First-principles data

Q: What does PBE0-D3(BJ)//ωB97X-D3(BJ) give for electron-impact ion-pair formation from gas-phase TaCl4(NC4H8) yielding TaCl4⁻ and rearranged NC4H8⁺ (ligand: pyrrolidino) (remark: not checked against measurements; a ground state's spin is unsure)?
A: The reaction threshold energy from thermochemistry at 0 K is 6.76 eV.

Task: estimate the B2GP-PLYP-D3(BJ)//ωB97X-D3(BJ) result for electron-impact ion-pair formation from gas-phase PbCl2 giving PbCl⁺ and Cl⁻ (remark: not checked against measurements).
Answer: reaction threshold energy from thermochemistry at 0 K 7.26 eV

Task: estimate the PBE0-D3(BJ)//ωB97X-D3(BJ) result for the gas-phase ion-pair process e⁻ + Hf(NH2)2 → Hf(NH2)⁺ + NH2⁻ + e⁻ (remark: not checked against measurements; the spin-orbit correction may lower a closed shell slightly too much).
Answer: reaction threshold energy from thermochemistry at 0 K 10.06 eV

Task: estimate the CCSD(T)//ωB97X-D3(BJ) result for the gas-phase ion-pair process e⁻ + TiF2(OH)2 → TiF2(OH)⁺ + OH⁻ + e⁻ (remark: not checked against measurements).
Answer: reaction threshold energy from thermochemistry at 0 K 11.48 eV

Q: What does CCSD(T)//ωB97X-D3(BJ) give for the gas-phase dissociative electron attachment e⁻ + Me2CO → CH3C(O)CH2⁻ + H (parent molecule: acetone) (remark: not checked against measurements)?
A: The reaction threshold energy from thermochemistry at 0 K is 2.38 eV.

Task: estimate the PBE0-D3(BJ)//ωB97X-D3(BJ) result for the gas-phase dissociative electron attachment e⁻ + Hf(MeCp)Me → HfMe⁻ + MeCp (remark: not checked against measurements).
Answer: reaction threshold energy from thermochemistry at 0 K 4.10 eV

Q: What does ωB97M-V//ωB97X-D3(BJ) give for the gas-phase electron-impact dissociative ionization SiCl3(NiPr2) + e⁻ → NiPr2⁺ (rearranged) + SiCl3 + 2e⁻ (remark: not checked against measurements)?
A: The reaction threshold energy from thermochemistry at 0 K is 9.28 eV.

Task: estimate the PBE0-D3(BJ)//ωB97X-D3(BJ) result for the gas-phase dissociative ionization e⁻ + SnH2(thf) → SnH2 + THF⁺ + 2 e⁻ (thf: tetrahydrofuran) (remark: not checked against measurements).
Answer: reaction threshold energy from thermochemistry at 0 K 9.75 eV